DFT results

crystal	symmetry	system	functional	result
Ba2MgV2O8	R-3m, No. 166	-	PBEsol	mean electron mass 1.78 m_e
Ti2AlN	P6_3/mmc, No. 194	+1% biaxial strain parallel to (0001), zero out-of-plane strain	PBEsol	lowest optical phonon at the zone centre (negative if imaginary) 104.1 cm⁻¹
MgRuGe2O6	C2/m, No. 12	using the MgRuPb2O6 cell parameters	PBEsol+DMFT	largest lasting moment of a d shell in the paramagnet 0.790 μB; largest instantaneous moment of a d shell 1.675 μB
Ba2LiAgP2	C2/m, No. 12	-	AM05	hole mass (harmonic mean over directions) 0.228 m_e